AsTe (Fm-3m, no. 225) (under uniaxial strain of -1% in the [001] direction) was studied in HISS+SOC, where its calculated E_gap equals 0.00 eV.

Within HSE06+D3(BJ), C2H4Sb4 (Cc, no. 9) is found to have a calculated E_gap of 1.29 eV.

NbIrGe (P-42m) was studied in r²SCAN, where its calculated E_gap equals 0.00 eV.

Within RS-DDH+SOC, C2H3P (Cmc21, no. 36) (at the lattice parameters of C2H3As) is found to have a calculated E_gap of 6.47 eV.

MoNi2Si2 (I4/mmm) was studied in GGA-PBEsol, where its calculated E_gap equals 0.00 eV.

Within DFT-LDA, Ir3Pd (Pmmn) is found to have a calculated E_gap of 0.00 eV.

Within B1WC, ordered MgPbS1.5Se0.5 (Cmm2, no. 35) is found to have a calculated E_gap of 1.40 eV.

Within LDA+SOC, lanthanum chromium iridium phosphide (La2CrIr3P4) (P-4m2, no. 115) is found to have a calculated E_gap of 0.00 eV.

Within r²SCAN+D3(BJ), ordered Hf0.5Zr0.5SeTe (P-3m1, no. 164) (+1% (0001) biaxial strain) (remark: doubtful: the gap is so narrow that the bands may be crossed or inverted) is found to have a calculated E_gap of 0.09 eV.

Bi2Na2O2SSe (P4mm, no. 99) was studied in GW (G0W0@r²SCAN), where its calculated E_gap equals 1.97 eV.

Cd2Pb3S3Se2 (Imm2, no. 44) (at the lattice parameters of Mg2Pb3S3Se2) was studied in GGA-PBEsol, where its calculated E_gap equals 0.16 eV.

the V-Mo-Rh-Ga compound V3Mo3RhGa (R3, no. 146) was studied in r²SCAN, where its calculated E_gap equals 0.00 eV.